Calculated properties

| crystal | symmetry | system | functional | remark | result |
|---|---|---|---|---|---|
| Rh | Fm-3m | cleavage through a sheet of Pb on Rh sites in the (111) plane, 4.0 Pb per nm² or 1 per 4 primitive cells of the plane, neutral cell, cut between atomic planes 2.19 Å apart, with Pb on the relaxed surface after cleaving | DFT (r2SCAN) | r2SCAN probably overstates the clean faces' magnetism | work function (of the face with Pb) 4.33 eV |
| Cu | Fm-3m | cleavage through a sheet of Be on Cu sites in the (100) plane, 3.92 Be per nm² or 1 per 4 primitive cells of the plane, neutral cell, cut between atomic planes 1.79 Å apart, with Be on the relaxed surface after cleaving | DFT (r2SCAN) | - | work function (of the face with Be) 4.48 eV |